First-principles data

With DFT (r2SCAN), we obtain for BaYbHf2O6 (space group Pmn21) a bulk modulus of 164 GPa.